DFT results

Task: estimate the r2SCAN+U result for Cl6MnPdTl2 (space group P4/mbm).
Answer: atomic volume 25 A^3/atom

Task: estimate the r2SCAN+rVV10 result for ClFN2Ti2 (space group P21/m).
Answer: G 36 GPa and Young's modulus 87 GPa

Task: estimate the r2SCAN result for CaLaCuS3 (space group Pmmn).
Answer: atomic volume 22 A^3/atom

Task: estimate the r2SCAN result for CCdFO3Rb (space group P-6m2).
Answer: volumetric mass density 4.50 g/cm3, energy relative to the most stable decomposition products 43 meV per atom and cohesive energy E_c 4.58 eV per atom

Task: estimate the PBE result for Cs2KCrCl5 (space group I4/mcm).
Answer: site magnetic moment (max.) 3.18 μ_B, saturation magnetic polarisation J_s 0.00 T and energy of the lowest non-ferromagnetic order relative to the ferromagnetic state -2.4 meV per magnetic atom

Q: What does r2SCAN+U give for Ac2MnO6Pd (space group Fm-3m)?
A: The energy relative to the most stable decomposition products is 40 meV per atom.

Task: estimate the PBE result for AgAlSi2S6 (space group Cc).
Answer: calculated min. direct gap 2.67 eV

Task: estimate the PBE+U result for Ni2O4Pt (space group Cmmm).
Answer: calculated band gap 2.0 eV

Q: What does PBE give for GaSnTi6 (space group P-3m1)?
A: The volumetric mass density is 5.73 g/cm3, the energy relative to the most stable decomposition products is 10 meV per atom, the cohesive energy E_c is 4.99 eV per atom and the DOS at E_F is 0.70 per eV per atom.

Task: estimate the r2SCAN fit to orders result for Ag2Ba2NiO2Se2 (space group I4/mmm) (transition: Néel).
Answer: paramagnetic Curie temperature θ_p by total-energy mapping of magnetic orders -420 K, magnon band width W_mag (fit to spin configurations) 118 meV and spin-wave speed c from a spin model fitted to the energies of magnetic orderings 46.8 km s⁻¹

Q: What does HSE06 give for lithium manganese dioxide (space group P21/c)?
A: The HSE06 band gap is 3.04 eV.

Experiment gives Mg2SnS4 (orthorhombic, Pnma) a density of 3.237 g/cm³ (single crystal, calculated from X-ray cell).
Q: What does r2SCAN give for Mg2SnS4 (space group I-42m)?
A: The volumetric mass density is 2.75 g/cm3, the energy relative to the most stable decomposition products is 59 meV per atom and the cohesive energy E_c is 3.75 eV per atom.